Calculated properties

Task: estimate the LAK result for a neutral W vacancy (next to 3 Se and 3 Te) in W2SeTe3 (space group P3m1) (24-atom cell) (remark: doubtful: the moment doesn't fit the electron count, so bands are partly filled on this k-mesh).
Answer: calculated gap between the highest occupied and lowest unoccupied levels 0.000 eV

Task: estimate the PET-OMat-S (machine-learned potential) result for FeMn2Ni (space group #99).
Answer: elastic stiffness coefficient c44 126.9 GPa, Hill-averaged Poisson ratio 0.214, polycrystalline longitudinal sound velocity 5.007 km s⁻¹, aggregate shear-wave velocity VS 3.019 km s⁻¹ and ΘD (elastic) 444.9 K

Task: estimate the optB88-vdW result for O substituting for N (site 3 of 4) in In3AlN4 (space group Cm) (1 in 16) (remark: doubtful: it includes the strain energy of another functional's geometry).
Answer: substitution energy -2.09 eV

Task: estimate the HSEsol result for a free-standing 2D crystal of SbScSe2Te (space group #160) (1 layer thick) (remark: doubtful).
Answer: EA 4.75 eV

Task: estimate the DFT-PBE result for AsBeGeP (space group #160).
Answer: DOS within ~0.4 eV of EF 0.091 states/eV per atom

Task: estimate the DFT-PBE result for the (110) surface of FeAl (space group Pm-3m) (4.1 Å film).
Answer: net spin moment 1.10 μ_B/atom

Task: estimate the DFT (LDA) result for a neutral arsenic-on-aluminum antisite (site 2 of 5) in ordered AlP0.2As0.8 (space group #160) (40-atom cell, μi = μi(pure element)) (remark: doubtful: it includes the strain energy of another functional's geometry).
Answer: formation enthalpy 2.28 eV

Task: estimate the SevenNet-l3i5 (machine-learned potential) result for HfN3Ti2 (space group #164).
Answer: formation energy per atom -1.76 eV atom⁻¹

Task: estimate the vdW-DF-C09 result for a sheet of r-BN (space group R3m) (3 layers) (remark: doubtful).
Answer: EA 1.72 eV
In the lab, BN (cubic, F-43m) shows an electron affinity of -0.3 eV.

Q: What does DFT (LDA) give for a sheet of CuSnO2 (space group P4mm) (3 layers) (remark: doubtful)?
A: The DOS within ~0.2 eV of EF is 0.503 states/eV per atom.

Task: estimate the SevenNet-0 (machine-learned potential) result for a neutral Sr vacancy in fluorite SrF2 (space group Fm-3m) (24-atom cell, F-rich).
Answer: formation enthalpy 2.02 eV

Q: What does WC give for the (11-20) CMoW surface (space group #156) (thickness t = 6.1 Å)?
A: The vacuum work function is 4.01 eV.